formula  symmetry  method  remark  result
Rb2KCl3  P-3m1  r2SCAN meta-GGA  -  directionally averaged hole effective mass (harmonic mean) 1.827 m_e
ScCu2YO4  P-3m1  DFT-LDA  doubtful  directionally averaged hole effective mass (harmonic mean) 1.766 m_e
KHBrI  Pm  DFT (PBEsol)  -  directionally averaged hole effective mass (harmonic mean) 0.618 m_e; G_H 2.49 GPa; E_VRH 6.63 GPa; Hill-averaged Poisson ratio 0.330; longitudinal acoustic velocity (polycrystalline average) 1.887 km s⁻¹
Al3Y2GaN6  P-6m2  r2SCAN meta-GGA  -  directionally averaged hole effective mass (harmonic mean) 1.389 m_e
ordered CaInI1.5Cl1.5  Cm  DFT (PBEsol)  doubtful  directionally averaged hole effective mass (harmonic mean) 6.299 m_e
SbVO4  I41/amd  DFT (PBEsol)  -  directionally averaged hole effective mass (harmonic mean) 0.472 m_e
FrRbAg2Te2  P-3m1  AM05  -  directionally averaged hole effective mass (harmonic mean) 0.112 m_e; G_H 14.01 GPa; E_VRH 35.23 GPa; elastic stiffness coefficient c11 62.25 GPa; elastic stiffness coefficient c12 26.87 GPa
SrAg2SiS3Se  P1  optPBE-vdW  -  directionally averaged hole effective mass (harmonic mean) 0.418 m_e
NiHgF6  R-3  LDA+U  doubtful  directionally averaged hole effective mass (harmonic mean) 2.881 m_e
ZnAlAsSe  R3m  MVS  -  directionally averaged hole effective mass (harmonic mean) 0.336 m_e
La2Ga2O2Se3S  Pmc2_1  HSE06 hybrid DFT  doubtful  directionally averaged hole effective mass (harmonic mean) 0.500 m_e
Cs2ScInI4Br2  P-1  DFT-LDA  doubtful  directionally averaged hole effective mass (harmonic mean) 0.550 m_e